DFT results

According to r2SCAN+rVV10, GeAs2Te4 in R-3m has a volume per atom of 27.5 Å3/atom.